Simulation summary

At the r2SCAN+SOC level, rhombohedral Sc4Hf3ZrN8 (space group R-3m) shows a density of states N(E) averaged over approximately EF ± 0.4 eV of 0.223 states/eV per atom.

According to PBEsol, the point defect In_Ge in monoclinic ordered Sn0.4Ge0.2Si0.4 (space group C2/m) (site fraction 1/6) has a density of states N(E) averaged over approximately EF ± 0.4 eV of 0.173 states/eV per atom.

According to optB88-vdW, Sc4Cu2ZnAl (space group R-3m) has a density of states N(E) averaged over approximately EF ± 0.4 eV of 0.919 states/eV per atom.

According to AM05, tetragonal RuCoNiAl3 (space group P4mm) has a density of states N(E) averaged over approximately EF ± 0.4 eV of 0.456 states/eV per atom.

At the HISS level, cubic Nb3Mo13 (space group Pm-3m) (remark: doubtful) shows a density of states N(E) averaged over approximately EF ± 0.4 eV of 0.335 states/eV per atom.

At the SG4 level, rhombohedral BaAu2In (space group R-3m) shows a density of states N(E) averaged over approximately EF ± 0.4 eV of 0.548 states/eV per atom.

According to r2SCAN+SOC, GaAl2N2As (space group P1) has a density of states N(E) averaged over approximately EF ± 0.4 eV of 0.052 states/eV per atom.

At the optB88-vdW level, orthorhombic VFe3 (space group Fmmm) (remark: doubtful) shows a density of states N(E) averaged over approximately EF ± 0.4 eV of 0.964 states/eV per atom, a spin polarisation near the Fermi level of -34.98 % and a maximum local spin moment of 2.057 Bohr magnetons.

At the r2SCAN level, the neutral point defect In_Sb in monoclinic Au4InSb (space group P2/c) (supercell size: 24 atoms) shows a density of states N(E) averaged over approximately EF ± 0.4 eV of 0.342 states/eV per atom.

According to HSE06, the point defect Mn_Fe in trigonal FeCo3Ga2 (space group P-3m1) (with 25% manganese) (remark: doubtful: the cells may be in different spin or electronic states, so their differences needn't come from the stated change) has a density of states N(E) averaged over approximately EF ± 0.4 eV of 0.352 states/eV per atom, a spin polarisation near the Fermi level of -35.16 %, a total spin moment per cell of 32.04 Bohr magnetons and a maximum local spin moment of 3.948 Bohr magnetons.

According to PBEsol, tetragonal Ca2GaBi4 (space group I4/mmm) (remark: doubtful) has a density of states N(E) averaged over approximately EF ± 0.4 eV of 0.424 states/eV per atom.

According to r2SCAN, Mo substituting for Zr (site 3 of 3) in HfZr3C2N2 (space group Pmm2) (1 in 12) has a density of states N(E) averaged over approximately EF ± 0.4 eV of 0.253 states/eV per atom.

According to TASK, Y substituting for In in L12 Pt3In (space group Pm-3m) (25% Y) has a density of states N(E) averaged over approximately EF ± 0.4 eV of 0.616 states/eV per atom.

At the HSE06 level, a neutral Sn-on-Ge antisite (next to 3 Si and 1 Sn) in Sn2Si4C3Ge3 (space group P1) (24-atom cell) shows a density of states N(E) averaged over approximately EF ± 0.4 eV of 0.165 states/eV per atom.

According to HISS, cubic NbCo4Ag (space group F-43m) has a density of states N(E) averaged over approximately EF ± 0.4 eV of 0.420 states/eV per atom, a spin polarisation near the Fermi level of -17.28 % and a maximum local spin moment of 1.909 Bohr magnetons.

According to r2SCAN+SOC, Nb6MoRu (space group Pm-3) has a density of states N(E) averaged over approximately EF ± 0.4 eV of 0.945 states/eV per atom.

At the r2SCAN level, the point defect S_P in cubic BaPdP (space group P2_13) (site fraction 1/16) shows a density of states N(E) averaged over approximately EF ± 0.4 eV of 0.411 states/eV per atom.

At the v2-sregTM level, Mn substituting for Fe (site 6 of 6) in Fe6Co4PdNi (space group P4mm) (16.7% Mn) shows a density of states N(E) averaged over approximately EF ± 0.4 eV of 0.783 states/eV per atom, a spin polarisation near the Fermi level of -44.55 %, a total spin moment per cell of 25.15 Bohr magnetons and a maximum local spin moment of 3.113 Bohr magnetons.

According to r2SCAN, the point defect Zn_Cu (site 2 of 2) in triclinic Cu4NiSi2S7 (space group P1) (site fraction 1/8) has a density of states N(E) averaged over approximately EF ± 0.4 eV of 0.168 states/eV per atom, a spin polarisation near the Fermi level of -59.46 %, a total spin moment per cell of 3 Bohr magnetons and a maximum local spin moment of 1.139 Bohr magnetons.

At the vdW-DF-cx level, Bi4SeS2 (space group R-3m) shows a density of states N(E) averaged over approximately EF ± 0.4 eV of 0.205 states/eV per atom.

According to SOGGA, tetragonal Nb4Ni3PtSi8 (space group I-42m) has a density of states N(E) averaged over approximately EF ± 0.4 eV of 0.543 states/eV per atom and a ΔE_mix vs. P4/nmm NbNiSi2 and P4/nmm NbPtSi2 of -7.250 meV/atom.

According to HSEsol, the point defect Ga_Pt in tetragonal Ti2RhPtCu2Al2 (space group P-4m2) (site fraction 1/4) has a density of states N(E) averaged over approximately EF ± 0.4 eV of 0.310 states/eV per atom.

At the HSE06 level, the point defect H_O in hexagonal Bi3Se3O (space group P6_3/m) (site fraction 1/4) (remark: doubtful) shows a density of states N(E) averaged over approximately EF ± 0.4 eV of 0.335 states/eV per atom.

According to r2SCAN+SOC, monoclinic Pd3NiGe4 (space group Pm) has a density of states N(E) averaged over approximately EF ± 0.4 eV of 0.288 states/eV per atom.